crystal; system; theory; remark; Arrhenius activation energy of the reaction from the adsorbed state (250 °C) [eV]; log10 of the rate constant of the reaction from the adsorbed state in s⁻¹ (250 °C); log10 of the reverse rate constant in s⁻¹ (250 °C); log10 of the reaction probability per collision (250 °C)
a-SiO2 (4.1 OH/nm²); "reaction O-H* + Zr(NMe2)4 → O-Zr(NMe2)3* + HNMe2 (Zr(NMe2)4 = tetrakis(dimethylamido)zirconium) at a full inhibitor layer of bis(dimethylamino)dimethylsilane (bound by SiMe2(NMe2)2 + H* → SiC4H12N* + C2H7N; 2.1 per nm²), in-plane cell area 1.45 nm², pressure of the gas 10 Pa"; transition-state theory on rev-vdW-DF2//r2SCAN+rVV10; "not checked against measurements; one patch of a glass that a learned potential made; the slab has a lower form; with estimated vibrations"; 0.68; 3.5; 4.7; -10.4